First-principles data

| crystal | symmetry | case | method | remark | result |
|---|---|---|---|---|---|
| tetragonal NaHF2 | I4/mcm | - | r2SCAN | - | net spin moment 0.00 μB/atom |
| cubic Cs2LiRhCl6 | Fm-3m | - | LDA | - | attenuation length at a wavelength of 30.4 nm from time-dependent DFT 83.4 nm; attenuation length at a wavelength of 58.4 nm from time-dependent DFT 8.9 nm; R(30.4 nm) from TDDFT 0.46 %; R(58.4 nm) from TDDFT 14.7 %; ratio of the absorption depth at 30.4 nm to that at 58.4 nm 9.4 |
| orthorhombic Ca3Mg4Si4 | Immm | - | r2SCAN | - | energy width of the hyperbolic regime 0.13 eV; chroma C* 6; CIE L* 78; redness (a*) -2; b* value -5; solar absorption efficiency of a flat surface 53 % |
| tetragonal SrTa2O2Cl8 | P4/nnc | - | HSE06 | - | calculated electronic band gap 4.09 eV |
| tetragonal NaMgBN2 | P4/nmm | - | r2SCAN | - | V/N 15.0 Å³ per atom |
| tetragonal PrNi2Ge2 | I4/mmm | - | r2SCAN, Reuss's bound at 300 K | - | r2SCAN Reuss-averaged bulk modulus at 300 K 112 GPa |
| hexagonal BiTaSe2 | P-6m2 | wavelength: 633, thickness: 10 | r2SCAN+rVV10, for the best-conducting or the mean polarisation | - | ħω_p of the lowest plasmon (most conductive polarisation or polarisation average) 19.60 eV |
| orthorhombic ErGa4 | Imma | - | r2SCAN | - | V/N 18.2 Å³ per atom |
| tetragonal ScNiGa5 | P4/mmm | - | r2SCAN | - | V/N 15.9 Å³ per atom |
| monoclinic MoTeO6 | Pc | - | r2SCAN | without LO-TO splitting | maximum zone-center phonon frequency (no LO-TO splitting) 1036 cm-1 |
| cubic CoNi3Be4 | Im-3m | - | r2SCAN | - | enthalpy of formation -0.43 eV atom⁻¹ |
| trigonal RhIrSn2 | P-3m1 | - | r2SCAN | - | V/N 19.2 Å³ per atom |
| hexagonal NaHfSe2 | P63/mmc | - | r2SCAN+rVV10 | the magnetic order is undecided | maximum atomic magnetic moment μ_max 0.37 Bohr magnetons; magnetisation μ0M 0.12 T; unsigned degree of spin polarisation at EF 34 %; FM stabilisation energy against the most favourable competing order 1.7 meV per magnetic atom |
| Y3ScGe3 | R3c | - | r2SCAN | - | degree of current spin polarization (negative when minority-spin dominated) 0.0 %; minimum plasma energy ħω_p over all directions 0.62 eV; maximum directional plasma frequency ωp,max 0.62 eV; ρλ product 477.4 10⁻¹⁶ Ω m²; best-axis ρλ product 474.6 10⁻¹⁶ Ω m²; ρ × λ (worst-case axis) 483.2 10⁻¹⁶ Ω m² |
| orthorhombic BaSr3H4I4 | Pmm2 | - | r2SCAN+rVV10 | - | calculated direct band gap 3.39 eV |
| monoclinic RbBiO2 | C2/c | - | r2SCAN | - | enthalpy of formation -1.47 eV atom⁻¹ |
| monoclinic Hg2WO2(TeO3)2 | C2/c | - | HSE06 | without LO-TO splitting | maximum zone-center phonon frequency (no LO-TO splitting) 977 cm-1 |
| cubic BaPb3Cl8 | Pm-3m | - | HSE06 | - | calculated direct band gap 4.81 eV |
| trigonal K2CoPt3Te6 | P-3m1 | - | r2SCAN+rVV10 | - | net spin moment 0.00 μB/atom |
| Ge2As2Te2Se3 | P-3m1 | - | vdW-DF-cx | - | net spin moment 0.00 μB/atom |
| orthorhombic KFe2AsSe | Amm2 | - | r2SCAN | - | maximum atomic magnetic moment μ_max 3.04 Bohr magnetons; magnetisation μ0M 0.00 T; FM stabilisation energy against the most favourable competing order -231 meV per magnetic atom |
| CuPN2 | I-42d | temperature: 300 | PBEsol | - | lattice thermal conductivity along the most conductive direction at 300 K from the Boltzmann transport equation with PBEsol 17.14 W m⁻¹ K⁻¹; smallest principal value of the PBEsol BTE lattice thermal conductivity tensor at 300 K 13.53 W m⁻¹ K⁻¹; κL,max/κL,min at 300 K from the PBEsol phonon BTE 1.27; average κL at 300 K without isotope scattering (PBEsol, phonon BTE) 14.79 W m⁻¹ K⁻¹; phonon ⟨Γ/ω⟩ at 300 K (PBEsol, BTE) 2.3 %; mean free path at which the normalised cumulative κph reaches 0.5 at 300 K in PBEsol BTE calculations 259.4 nm |
| monoclinic CdCl | C2/m | - | evGW0 from PBE | - | minimum direct band gap (evGW0) 3.61 eV |
| orthorhombic Rb2AuBi | Cmcm | - | r2SCAN | - | enthalpy of formation -0.52 eV atom⁻¹ |